DFT results

Task: estimate the r2SCAN result for BaInSn3 (Cmcm).
Answer: calculated band gap with spin-orbit coupling 0.00 eV

Q: What does r2SCAN give for SnNi (P6$_3$/mmc, no. 194)?
A: The calculated band gap with spin-orbit coupling is 0.00 eV.

Task: estimate the r2SCAN result for Au$_2$LaSi (Cmcm, no. 63).
Answer: calculated band gap with spin-orbit coupling 0.00 eV

Q: What does r2SCAN give for Ba2La2Mg2TiWO12 (P-3m1)?
A: The calculated band gap with spin-orbit coupling is 2.90 eV.

Q: What does r2SCAN give for AlNi$_6$Ta (P4/mmm, no. 123)?
A: The calculated band gap with spin-orbit coupling is 0.00 eV.

Q: What does HSE06 give for BiInCa$_2$As (P2$_1$/m, no. 11)?
A: The calculated band gap with spin-orbit coupling is 0.00 eV.

Q: What does r2SCAN give for Pt$_2$HfMg (Cmcm, no. 63)?
A: The calculated band gap with spin-orbit coupling is 0.00 eV.

Task: estimate the r2SCAN result for Na4U3RuN8 (sodium uranium ruthenium nitride) (R-3m).
Answer: calculated band gap with spin-orbit coupling 0.14 eV

Task: estimate the r2SCAN result for FrEuF3 (Pm-3m).
Answer: calculated band gap with spin-orbit coupling 0.00 eV

Q: What does r2SCAN give for Hf3Rh2IrGa3 (P-62m)?
A: The calculated band gap with spin-orbit coupling is 0.00 eV.

Q: What does r2SCAN give for SnFeMnTa (F-43m, no. 216)?
A: The calculated band gap with spin-orbit coupling is 0.00 eV.

Task: estimate the r2SCAN result for Pt$_2$NiLa$_6$ (P2$_1$/c, no. 14).
Answer: calculated band gap with spin-orbit coupling 0.00 eV